Simulation summary

At the r²SCAN+rVV10 level, KSrAu2Sb2 [P-6m2] shows an atomic volume of 30 Å3/atom.